Computed values

- NiAl (space group Pm-3m), Mg migration by the vacancy mechanism, on Ni's site, paired with a vacancy of Ni: r2SCAN meta-GGA (remark: not checked against measurements) Eb(solute–vacancy), with Eb > 0 for attraction 0.10 eV
- IrO2 (space group P4_2/mnm, #136), vacancy-mediated copper diffusion, on the Ir sublattice, in a pair with one Ir vacancy: r2SCAN meta-GGA (remark: not checked against measurements; a structure wasn't relaxed in its final electronic state) Eb(solute–vacancy), with Eb > 0 for attraction 0.03 eV
- Ta2N (space group P-31m), Ag migration by the vacancy mechanism, on Ta's site, paired with a vacancy of Ta: r2SCAN meta-GGA (remark: not checked against measurements) Eb(solute–vacancy), with Eb > 0 for attraction 0.43 eV
- WSi2 (space group I4/mmm, #139), vacancy-mediated copper diffusion, on the Si sublattice, in a pair with one Si vacancy: RPBE on r2SCAN geometries (remark: not checked against measurements; may not be converged with the cell's size) Eb(solute–vacancy), with Eb > 0 for attraction -0.41 eV
- HfN (space group Fm-3m, #225), vacancy-mediated silicon diffusion, on the Hf sublattice, in a pair with one Hf vacancy: r2SCAN meta-GGA (remark: not checked against measurements) Eb(solute–vacancy), with Eb > 0 for attraction 0.37 eV
- NbC (space group Fm-3m, #225), vacancy-mediated copper diffusion, on the C sublattice, in a pair with one C vacancy: r2SCAN meta-GGA (remark: not checked against measurements) Eb(solute–vacancy), with Eb > 0 for attraction -0.05 eV
- TiN (space group Fm-3m, #225), vacancy-mediated sodium diffusion, on the Ti sublattice, in a pair with one Ti vacancy: RPBE on r2SCAN geometries (remark: not checked against measurements) Eb(solute–vacancy), with Eb > 0 for attraction -0.02 eV
- WC (space group P-6m2, #187), vacancy-mediated silver diffusion, on the W sublattice, in a pair with one W vacancy: r2SCAN meta-GGA (remark: not checked against measurements) Eb(solute–vacancy), with Eb > 0 for attraction 1.07 eV